Calculated properties

Crystal	System	Functional	Remark	E_seg,min (bulk interstitial reference in RuAl, negative = bound) [eV]
interstitial H at the Σ3 (111)[11̄0] symmetric tilt grain boundary in RuAl with the CsCl structure	one solute atom per 0.62 nm²	DFT (r2SCAN)	not checked against measurements	-0.05